Cu2TiIn3O6 (space group C2/m) by r²SCAN → energy of formation -1.40 eV per atom
ScLaO (space group P4/nmm) by MACE-MPA-0 (machine-learned potential) → energy of formation -1.76 eV per atom
PbMnMgF6 (space group P312) by rSCAN (remark: doubtful: it includes the strain energy of another functional's geometry) → energy of formation -3.14 eV per atom
MoV11 (space group Immm) by HSE06 (remark: doubtful: it relaxed to a cell whose proportions differ from the given one's by over 8%) → energy of formation -0.04 eV per atom